Calculated properties

At the DFT-PBEsol level, Ti substituting for La in Ba2LaNbO6 (C2/m) (1 in 4) (remark: doubtful: the moment doesn't fit the electron count, so bands are partly filled on this k-mesh) shows a total spin moment per cell of 0.778 Bohr magnetons and a largest local magnetic moment (spin contribution) of 0.345 Bohr magnetons.
At the AM05 level, a neutral Al vacancy in Sc3AlN4 (Cmmm) (32-atom cell, from the pure elements) (remark: doubtful: it includes the strain energy of another functional's geometry) shows an E_f of 7.56 eV.
According to DFT-PBE, a neutral missing F atom (v_{F}) (3-fold site) in MgF2 (Imma) (24-atom cell) has a total spin moment per cell of 1 Bohr magnetons and a largest local magnetic moment (spin contribution) of 0.035 Bohr magnetons.
At the DFT (r2SCAN) level, a TaTiSi4(1 1 0) slab (F222) (8.3 Å film) shows an avg. NN distance rNN of 2.509 Å, a distance between the top and bottom atomic planes of the slab of 7.239 Å and a minimum atomic pair distance r_min of 2.464 Å.
According to DFT-PBE, a two-dimensional crystal of Sn3H (with F for the outermost H) (remark: doubtful: the k-points may have missed a band edge, or a crossing of bands) has an electron affinity (EA) of 6.75 eV.
According to revTPSS, Al4TaTi (Amm2) has a density of states N(E) averaged over approximately EF ± 0.4 eV of 0.432 states/eV per atom.
At the HSE06@PBE level, a two-dimensional crystal of ordered GaTe0.5Se0.5 (P3m1) (4 layers) (remark: doubtful) shows an electron affinity (EA) of 4.67 eV.
According to DFT (LDA), a Ge2SiC(11-20) slab (R3m) (7.1 Å film) has a surface energy σ of 1.12 J/m².
According to DFT-PBE, Cl at the Se position (Cl_{Se}) in ZnCdSSe (P3m1) (1 in 9) (remark: doubtful: it includes the strain energy of another functional's geometry) has a ΔE_sub of 0.25 eV.
At the DFT (r2SCAN) level, a RuAsN(1 0 0) slab (Pmn21) (7.1 Å film) shows a work function Φ of 4.43 eV.
According to DFT (LDA), an ordered Sn0.5Ge0.5(0001) slab (R-3m) (7.2 Å film, hydrogen-capped) has a surface formation energy with respect to the bulk and H2 molecules of 0.291 J/m².
According to DFT-PBEsol, Al3In2GaP3As3 (Cm) has a maximum zone-centre phonon frequency ω_max of the modelled cell of 414.8 1/cm, an energy of mixing ΔE_mix (reference states: AlGaPAs and AlInPAs, both in space group R3m) of -2.775 meV per atom and a directionally averaged hole effective mass (harmonic mean) of 0.201 m₀.
According to HSE06@PBE, a rock-salt SrTe(1 1 0) slab (7.0 Å film) has an ionization potential of 4.22 eV.
According to PW91, the (001) surface of orthorhombic PtSi (Pnma) (8.9 Å film) (remark: doubtful: it includes the strain energy of another functional's geometry) has a surface energy σ of 1.46 J/m².
At the PBE+U level, a WMnO4(0 0 1) slab (P2/c) (5.0 Å film) (remark: doubtful: it includes the strain energy of another functional's geometry) shows a surface energy σ of 0.76 J/m².
According to SCAN, a neutral Pb vacancy (site 3 of 3) in Pb5S3Se2 (C2/m) (30-atom cell) has a calculated widest band gap in the vicinity of the Fermi level of 0.923 eV and a calculated E_LUMO − E_HOMO of 0.000 eV.
According to PBE+D3(BJ), δ′-Al3Li has a density of states N(E) averaged over approximately EF ± 0.2 eV of 0.316 states/eV per atom and a Fermi-surface average of vF of 11.97 10⁵ m/s.
According to DFT-PBEsol, a neutral S vacancy (site 4 of 4) in Pb4SnS4Te (Cm) (30-atom cell) has a mean outward relaxation of the nearest neighbours around the defect of -0.089 Å and a displacement d_max of the most displaced host atom of 0.190 Å.
According to PW91, the (111) surface of LaB6 (Pm-3m) (4.8 Å film) has an electron affinity (EA) of 3.87 eV.
At the DFT-PBE level, Hg3CdSb4S8Cl4 (Pm) shows a mass per unit volume of 5.282 g/cc, an avg. NN distance rNN of 2.547 Å, a lattice parameter along the a axis of 8.997 Å, a unit-cell parameter b of 4.055 Å, a c lattice constant of 13.78 Å and an interaxial angle β in the conventional cell of 90.10 degrees.
At the MACE-MPA-0 (machine-learned potential) level, a MnSi2(1 0 1) slab (I4/mcm) (5.4 Å film) shows a surface energy σ of 1.25 J/m².
At the r²SCAN+D3(BJ) level, a two-dimensional crystal of ZnSn3O4 (Pmm2) (2 layers) (remark: doubtful) shows an ionization potential of 4.10 eV.
At the PET-OMat-S (machine-learned potential) level, AgAu3Pt (P1) shows an E_f of -0.02 eV atom⁻¹.
At the DFT (LDA) level, an AlGaO3(0001) slab (R-3) (17.7 Å film) shows an ionization potential of 7.03 eV.
According to MACE-MPA-0 (machine-learned potential), neutral antisite Hf on the Zr sublattice (Hf_{Zr}) in Zr2HfBa3O9 (P2/m) (30-atom cell, from the pure elements) has an E_f of -0.72 eV.
At the DFT (LDA) level, a neutral missing Cs atom (v_{Cs}) in monoclinic CsH2PO4 (P21/m) (32-atom cell, from the pure elements) shows an E_f of 6.56 eV.
According to PET-OMAD-S (machine-learned potential), a PdPtSi2(1 0 0) slab (Pmn21) (5.3 Å film) has a surface energy σ of 1.60 J/m².
At the SevenNet-l3i5+D3(BJ) (machine-learned potential) level, AgAsO2 (C2) shows a volume per atom of 16.2 Å^3/atom.
At the DFT (r2SCAN) level, ScInO3 (R3c) shows a Hill shear modulus of 76.14 GPa, a polycrystalline Young's modulus (Hill) of 200.5 GPa, a c11 of 308.5 GPa, a c12 of 157.2 GPa, a c13 of 121.4 GPa and a c33 of 244.6 GPa.
According to PET-OMAD-S (machine-learned potential), B2NP (R3m) has a volume per atom of 8.7 Å^3/atom.
At the LAK level, a Ru2Sb2TeS(1 0 0) slab (P21) (11.9 Å film) shows an ionization potential of 4.72 eV.
According to WC, a Si(0 0 1) slab (9.5 Å film, hydrogen-capped) has an ionization potential of 5.01 eV.